Simulation summary

PBEsol on HSE06 geometries run on baddeleyite-type HfO2, nitrogen replacing oxygen neighboring strontium replacing hafnium (N_O–Sr_Hf), charge +2, spin 1/2, on the O site with 3 Hf at a mean 2.08 Å, about C1 symmetry, nucleus: Hf with 7 O at 2.05 to 2.25 Å and 1 N at 2.91 Å, 2.91 Å from the atom with the most spin finished: Voronoi spin population of the atom = 0.009 electrons
r2SCAN on HSE06 geometries run on β-SiC, silver replacing silicon (Ag_Si), 3C polytype, charge 0, spin 3/2, about Td symmetry, nucleus: C with 4 Si at 1.88 to 1.89 Å, 4.78 Å from the atom with the most spin, mean of 12 alike finished: Voronoi spin population of the atom = 0.039 electrons